DFT results

formula	space group	case	experiment	method	remark	m<sub>e</sub>* [m₀]
Cd<sub>2</sub>HfZrO<sub>6</sub>	I4/m, no. 87	-	-	vdW-DF-cx	-	0.27
TiSiO<sub>4</sub>	Cmmm, no. 65	-	-	PBE+U	-	0.88
HfTiO<sub>4</sub>	P2<sub>1</sub>, no. 4	under uniaxial strain of +1% in the [100] direction	-	GGA-PBEsol	doubtful	2.38
4H-SiC	-	+1% (0001) biaxial strain	unstrained SiC (4H, P63mc): electron mass 0.36 m_e (300 K)	SCAN	-	0.34
InAl<sub>3</sub>P<sub>2</sub>As<sub>2</sub>	Pmm2, no. 25	under uniaxial strain of -1.6% in the [100] direction	-	GLLB-SC	-	0.32
Ta3SbO10	Pm	-	-	PBE+U	-	0.97
CdZn<sub>3</sub>S<sub>4</sub>	P3m1, no. 156	under uniaxial strain of -2.4% in the [1-100] direction	-	r2SCAN meta-GGA	-	0.19
In<sub>4</sub>Al<sub>3</sub>P<sub>3</sub>As<sub>4</sub>	R3m, no. 160	+0.5% (0001) biaxial strain	-	GGA-PBEsol	-	0.05
Ba<sub>2</sub>CaTi<sub>3</sub>O<sub>9</sub>	Cmm2, no. 35	-	-	GGA-PBEsol	-	0.60
paraelectric SbSI	-	ε = +2.4% along [010], all other strain components zero	-	DFT-LDA	-	0.30
AlSc<sub>3</sub>O<sub>6</sub>	R3, no. 146	under uniaxial strain of +3% in the [0001] direction	-	GGA-PBE	doubtful	2.44
Cd<sub>2</sub>GeSiO<sub>6</sub>	R3, no. 146	-	-	r2SCAN meta-GGA	-	0.27
CuI	P3m1, no. 156	ε<sub>biax</sub> = +2% in the (0001) plane, all other strains zero	unstrained CuI (cubic (Td)): electron mass 0.3 m_e (single crystal)	PBE+D3(BJ)	-	0.21
BP	P-6m2, no. 187	-2% (0001) biaxial strain	unstrained BP (zincblende, F-43m): electron mass 0.67 m_e (300 K)	rev-vdW-DF2	-	0.31
Ga<sub>2</sub>PAs	Pmn2<sub>1</sub>, no. 31	-1% (001) biaxial strain	-	r2SCAN meta-GGA	doubtful	0.18
SnGeSeTe	R3m, no. 160	+2.25% shear deformation between [0001] and [1-100]	-	GGA-PBE	-	0.20